First-principles data

With r2SCAN meta-GGA, we obtain for triclinic Ba2Mg2Sb3 in P-1, no. 2 a calculated largest energy gap near the Fermi level of 0.504 eV and a calculated HOMO-LUMO energy gap ΔE_HL of 0.504 eV.
Calculations on trigonal CdHg2Zn3S6 in P3m1, no. 156 with DD-PBE0 yield a calculated largest energy gap near the Fermi level of 1.387 eV and a calculated HOMO-LUMO energy gap ΔE_HL of 1.387 eV.